Calculated properties

- HfPdCuSn2 (I-4m2): HSE12s+SOC electronic DOS in a window of about ±0.2 eV centered on the Fermi energy 0.306 states/eV per atom
- ZrSnSe₃Te (P3m1), constrained to the ZrPtSe₃Te lattice: HISS computed E_gap 0.0 eV
- Mg-Zr-Zn compound MgZr₂Zn (P4mm): r²SCAN+SOC formation enthalpy -0.1 eV/atom
- CaEuPdPtGe6 (Amm2): HSE06 formation enthalpy -0.6 eV/atom
- CSi₄ (C2/m): PBEsol electronic DOS in a window of about ±0.2 eV centered on the Fermi energy 0.093 states/eV per atom, Hill-averaged shear modulus GH 73.85 GPa, E_VRH 183.6 GPa, Voigt-Reuss-Hill Poisson ratio ν_VRH 0.243, HV (empirical estimate) 11.15 GPa, longitudinal sound speed in the polycrystalline material 9.049 km/s
- Hf₂PbSiO₈ (Cmm2): MACE-MPA-0 (machine-learned potential) average volume per atom 12 Å3/atom
- Rb2K2SrCa3Sb4 (Fmm2): SG4 (remark: doubtful: it includes the strain energy of another functional's geometry) formation enthalpy -0.7 eV/atom
- TiNbV2N4 (P3m1): PET-OMat-S (machine-learned potential) formation enthalpy -1.2 eV/atom
- PbInN (lead indium nitride) (P4/nmm): PBEsol (remark: without LO-TO splitting) highest Γ-point phonon frequency 517 1/cm
- BaC₂ (barium dicarbide) (C2/c): r²SCANh+SOC computed E_gap 3.1 eV
- PbO₂ (plumbic oxide) (I4₁/amd): PET-MAD-S 1.6 (machine-learned potential) lowest zone-center optical phonon frequency (negative if imaginary) 64.55 1/cm
- Ta-Be-Nb compound Ta₂BeNb₃ (R3̄m): HSE06 (remark: without LO-TO splitting) highest Γ-point phonon frequency 604 1/cm
- Nb4CN3 (Pm): r2SCAN computed E_gap 0.0 eV
- Cu-Ga-Al compound Cu₂GaAl₃ (P4̄m2): HSE06 average volume per atom 16 Å3/atom
- AlB2-type calcium disilicide: PBEsol formation enthalpy -0.4 eV/atom; vs observed: CaSi2 (R-3m): formation enthalpy = -151 kJ/mol
- TiMo₂AlC₂ (titanium molybdenum aluminum carbide) (P6₃/mmc): r2SCAN average volume per atom 12 Å3/atom
- Al₂NP (Pmn2₁), biaxially strained by -1.5% in the (001) plane: r2SCAN computed E_gap 0.6 eV
- trigonal elemental selenium, biaxially strained by -3% in the (0001) plane: r²SCAN+D3(BJ) E_strain 3.652 meV atom⁻¹, average in-plane stress (σxx + σyy)/2 (tensile > 0) -0.689 GPa
- ZnBeSi₂As₄ (I4̄): PET-MAD-S 1.6 (machine-learned potential) (remark: without LO-TO splitting) highest Γ-point phonon frequency 516 1/cm
- Sr₅Se₄Te (Immm), uniaxial [001] strain of +2.4%: optB88-vdW average volume per atom 32 Å3/atom
- Li2CdGeSe2Te2 (C2): LDA formation enthalpy -0.6 eV/atom
- Ir-Cu-Al compound Ir₃CuAl₄ (P4/mmm), constrained to the Co₃CuAl₄ lattice: HSE06 electronic DOS in a window of about ±0.2 eV centered on the Fermi energy 0.149 states/eV per atom
- Cd-Sn compound CdSn (Pm3̄m): PBEsol formation enthalpy 0.1 eV/atom
- In₂MnHgF₆ (indium manganese mercury fluoride) (Fm3̄m): DSH net spin moment 0.3 μB/atom
- CsNaHgSe2 (I-4m2): WC formation enthalpy -0.8 eV/atom
- CuSiPS (R3m): r2SCAN computed Eg (direct) 1.202 eV
- Mg₂Hg₂ZnSe₅ (magnesium mercury zinc selenide) (R3m): DD-r²SCANH computed E_gap 1.4 eV
- SbAl₃As₄ (P3m1): rev-vdW-DF2 (remark: without LO-TO splitting) highest Γ-point phonon frequency 350 1/cm
- InGa₃P₂As₂ (P4̄m2): PBEsol average volume per atom 23 Å3/atom
- Ga5Al2P3Sb4 (R3m), +3% biaxial strain in the (0001) plane, other dimensions held: r2SCAN E_strain 20.68 meV atom⁻¹, average in-plane stress (σxx + σyy)/2 (tensile > 0) 4.096 GPa
- NiAlGe (nickel aluminum germanide) (F4̄3m), uniaxial [110] strain of +1.6%: HSEsol electronic DOS in a window of about ±0.2 eV centered on the Fermi energy 0.266 states/eV per atom, average electron speed at the Fermi level 11.20 10⁵ m/s, E_strain 1.403 meV atom⁻¹, σ_uniaxial (tensile > 0) 2.568 GPa
- MgBe₂SeS₂ (Cc): optB86b-vdW formation energy referenced to the Cc phases of MgBe₂Se₃ and MgBe₂S₃ 3.742 meV atom⁻¹